DFT results

r2SCAN predicts that Nb2TaP3 (Fdd2) ([010], [001] shear strain component = +3%) (remark: doubtful: the gap is so narrow that the bands may be crossed or inverted) has a calculated direct band gap of 0.059 eV.